Computed values

Within r²SCAN+rVV10, an antipolar Pbca ZrO<sub>2</sub> (210) slab in vacuum (8 cation layers) (hkl relative to a 10.1 Å × 5.3 Å × 5.1 Å cell, unpassivated) (remark: not checked against measurements; the k-mesh can miss a band edge) is found to have an ionisation energy (mean of both faces) of 5.90 eV, an electron affinity (mean of both faces) of 1.92 eV and a calculated band gap (counting any surface states) of 3.98 eV.
the gas-phase dissociative electron attachment e⁻ + W(vinyl)F5 → W(vinyl)F4⁻ (rearranged) + F was studied in r²SCAN-D4//ωB97X-D3(BJ) (remark: not checked against measurements; a ground state's spin is unsure), where its thermochemical threshold energy at 0 K equals 2.22 eV.
An O atom (of a hydroxyl; neighbours In at 2.13 Å (which has 5 O), In at 2.25 Å (6 O), In at 2.53 Å (6 O); H at 0.978 Å; 0.98 Å from the defect) at interstitial H (charge +1; as a hydroxyl; nearest metals In at 2.4 Å, In at 2.6 Å, In at 2.7 Å, Zn at 2.7 Å and In at 3.1 Å) in amorphous phase of In-Ga-Zn-O with 4:1:1 cation stoichiometry (broadening = 1 eV, energy calibrated to expt. ZnO peak) was studied in LAK with a full core hole on r²SCAN geometries (remark: such values missed their lab check; a learned potential made the glass), where its onset of the O K-edge absorption (where the cross-section reaches 0.25 Mb) equals 533.19 eV, its centroid of the O K-edge absorption (over 528 to 548 eV) equals 539.19 eV, its peak energy of the O K-edge absorption (1st of 2 peaks) equals 535.0 eV and its peak energy of the O K-edge absorption (2nd of 2 peaks) equals 538.4 eV.
Within r²SCAN+rVV10//rev-vdW-DF2, atomic H on O-precovered Mo(110) (9.1 O/nm²) (1.75 nm² surface supercell) (remark: the same calculation in rev-vdW-DF2 missed its lab check on clean surfaces) is found to have a formation energy (against H2(g)) of -0.66 eV.
gaseous Si(O)HBr (name: bromohydridooxosilicon) was studied in PBE0-D3(BJ)//ωB97X-D3(BJ) (remark: the ion is at best metastable), where its adiabatic ionization energy equals 10.36 eV.
Within ωB97M-V//ωB97X-D3(BJ), gaseous ZrEtCl (name: chloro(ethyl)zirconium) (remark: a ground state's spin is unsure) is found to have a ground-state spin multiplicity of 3.
Within RPBE, Si substituting for Ni at the Σ5 (210)[001] symmetric tilt grain boundary in NiAl with the CsCl structure (one segregated atom for every 0.73 nm² of boundary) (remark: not checked against measurements) is found to have a Rice-Wang change in the work of separation per solute atom (negative if embrittling) (solute at its most stable site on either fracture surface) of -0.89 eV.
gaseous RuH(CO)3 (name: tricarbonylhydridoruthenium) was studied in ωB97M-V//ωB97X-D3(BJ) (remark: not checked against measurements; unsure, as CCSD(T) disagrees), where its vertical electron affinity equals 1.63 eV and its adiabatic electron affinity equals 1.95 eV.
Within DFT (LDA), B1-phase AlN with Y occupying 8.33% of cation sites (fully relaxed, single Al<sub>44</sub>Y<sub>4</sub>N<sub>48</sub> SQS) (remark: the same calculation in r2SCAN+rVV10 missed its lab check) is found to have an energy relative to the wurtzite phase of 232.9 meV per formula unit.
Within rev-vdW-DF2//r²SCAN+rVV10, the reaction Mo(CO)6 → Mo(CO)5* + CO on amorphous WO3 with 4.1 OH per nm² (a model of tungsten's native oxide) (1.46 nm² cell) (remark: not checked against measurements; one patch of a glass that a learned potential made) is found to have a reaction energy (from the separated reactants to the adsorbed products) of 0.39 eV, a reaction energy (from the separated reactants to the separated products) of 0.61 eV and a desorption energy of the gaseous product of 0.22 eV.
A Zn atom (with a share of the trapped electrons; neighbours O at 1.93, 1.95 and 2.08 Å; nearest metal Zn at 2.44 Å; 1.69 Å from the defect) at an O vacancy holding one H (charge -1; as H on metal; the missing O was bonded to 4 Zn; nearest metals Zn at 1.3 Å, Zn at 1.7 Å, Zn at 1.7 Å, Zn at 2.8 Å and In at 3.3 Å) in non-crystalline In-Zn oxide of metal composition In:Zn = 1:3 was studied in r²SCAN ΔSCF (remark: not checked against measurements; a learned potential made the glass; it may ionize in a larger cell; metals trap two of the electrons, and in HSE06 such forms are almost never as stable as charge +1; includes a lasting rearrangement of the glass; without the cell's charged background, about 0.2 eV higher per unit of positive charge), where its core-level Zn 2p binding-energy shift (relative to its element's mean in the defect-free film) equals -0.24 eV.
Within HISS, an O vacancy with 2 neighboring O replaced by 2 N, near the a-Al<sub>2</sub>O<sub>3</sub>/a-InGa<sub>3</sub>Zn<sub>2</sub>O<sub>8</sub> interface (distance from interface 1 into the amorphous InGa<sub>3</sub>Zn<sub>2</sub>O<sub>8</sub>: 0.3 Å) (remark: one site in one model; shallow levels aren't counted; the defect moves or rebonds away from this site; includes a wider rearrangement of the stack) is found to have a stable charge with the Fermi level at the VBM of amorphous InGa3Zn2O8 of 4 e and a stable charge with the Fermi level at the CBM of amorphous InGa3Zn2O8 of 0.00 e.
Within HSE06+rVV10 on r²SCAN+rVV10 geometries, single Mo atom on freestanding 1T-HfSe<sub>2</sub> monolayer with one Se vacancy in the top Se layer (remark: the same calculation in r2SCAN+rVV10 missed its lab check) is found to have a binding energy (at its deepest site, against the free atom, positive if bound) of 3.34 eV, an energy relative to the free atom (at the transition state for passing through) of -1.44 eV, an energy relative to an adatom on the pristine sheet (at its deepest site) of -0.60 eV and an energy relative to an adatom on the pristine sheet (at the transition state for passing through) of 1.31 eV.
Within PW6B95-D3(BJ)//ωB97X-D3(BJ), an intermediate in the gas-phase formation of ZrHCl<sub>3</sub> and AlH<sub>2</sub>Cl from ZrCl<sub>4</sub> and AlH<sub>3</sub> via ligand exchange (in the singlet state, with the new bonds and those yet to be cleaved) (remark: not checked against measurements) is found to have an enthalpy at 298 K relative to the separated reactants of -111.2 kJ/mol.
the surface reaction COOH_ads → COH_ads + O_ads on single-crystal Cu(111) was studied in harmonic transition-state theory on rev-vdW-DF2 (remark: this method missed its lab check on barriers; probably too high; only an estimate, as no saddle converged), where its log10 of the forward rate constant in s⁻¹ (200 °C) equals -7.3, its log10 of the forward rate constant in s⁻¹ (300 °C) equals -3.6, its log10 of the forward rate constant in s⁻¹ (400 °C) equals -0.9 and its log10 of the backward rate constant in s⁻¹ (300 °C, per site at unit coverages) equals 8.4.
an SnS-type monolayer of GeSe (at +1% biaxial strain, relaxed from a polar start) was studied in r²SCAN+rVV10 (remark: not checked against measurements), where its lattice constant along the armchair axis equals 4.662 Å, its lattice constant along the zigzag axis equals 3.810 Å, its thickness between its outer atomic planes equals 2.59 Å, its polar displacement of the metals along the armchair axis equals 0.606 Å, its in-plane 2D polarization equals 488 pC/m and its effective charge of a metal atom over its polar displacement equals 4.5 e.
the reaction Ti(N(CH3)2)2(NH)Cl* → Ti(N(CH3)2)2(HCl)N* on N/Ti-terminated TiN(100) was studied in rev-vdW-DF2 (remark: this method missed its lab check; probably too high; no saddle, and the path may rise further; the top lies below the separated reactants or products), where its energy of the proposed path's top above the adsorbed reactant equals 2.51 eV.
Within rev-vdW-DF2, the band of the symmetric C-H stretch of CH3 bonded to C (3 modes per cell) at the reacting site after the step O-H* + Hf(NEtMe)4 → O-Hf(NEtMe)3* + HNEtMe on silicon (100)-(2×1) surface with one OH group and one hydrogen atom per dimer and the groups lined up on one side of the row (1.2 nm² supercell) (remark: the product may have lower forms) is found to have a mean length of the stretching bonds of 1.102 Å.
Within ωB97M-V//ωB97X-D3(BJ), gaseous Mo(C2H4)(CO)⁺ (sextet, cation of: carbonyl(ethylene)molybdenum) (remark: a ground state's spin is unsure) is found to have an electronic energy of the quartet relative to the sextet of 0.06 eV.
Within PBE0-D3(BJ)//ωB97X-D3(BJ), the gas-phase dissociative electron attachment e⁻ + BCl(NMe2)2 → BCl(NMe2)⁻ + NMe2 (remark: not checked against measurements) is found to have a thermochemical threshold energy at 0 K of 4.17 eV.
The reaction GaCH3(g) → GaCH3* (adsorption of a growth species) on H-terminated GaN(000-1) (H on 3 of every 4 surface atoms, 1.05 nm² slab cell) was studied in r²SCAN+rVV10 (remark: not checked against measurements), where its adsorption energy (negative if bound) equals -1.35 eV.
Cu-doped Ta(110) (one substitutional dopant, site 4.6 Å below the surface) was studied in rev-vdW-DF2 (remark: this method missed its lab check on pure metals), where its substitution energy (Cu taken from solid Cu, Ta returned to solid Ta) equals 0.61 eV.
The reaction [C5H6O2]H* + Ru(EtCp)(dmpd) → [C5H6O2]Ru(EtCp)* + Hdmpd (Ru(EtCp)(dmpd) = (2,4-dimethylpentadienyl)(ethylcyclopentadienyl)ruthenium) at a full inhibitor layer of acetylacetone (enol) (bound by Hacac → C5H7O2* + ½ H2; 2.5 per nm²), less one molecule per cell, on Ru(0001) (clean surface) (1.57 nm² surface unit cell) was studied in r²SCAN+rVV10, where its Bader charge of the reacting O atom at the transition state equals -1.16 e, its Bader charge of the reacting H atom at the transition state equals 0.48 e, its Bader charge of the reacting Ru atom at the transition state equals 0.76 e and its Bader charge of the reacting C atom at the transition state equals -0.16 e.
gaseous SnCl4(thf) (name: tetrachloro(tetrahydrofuran)tin) was studied in binary-encounter-Bethe (BEB) theory on Hartree-Fock orbitals with an ωB97M-V threshold (remark: not checked against measurements), where its electron-impact ionization rate coefficient (Maxwellian electrons, kT = 2 eV) equals 3.5e-16 m³/s, its electron-impact ionization rate coefficient (Maxwellian electrons, kT = 3 eV) equals 3.7e-15 m³/s, its electron-impact ionization rate coefficient (Maxwellian electrons, kT = 5 eV) equals 2.9e-14 m³/s and its electron-impact ionization rate coefficient (Maxwellian electrons, kT = 10 eV) equals 1.7e-13 m³/s.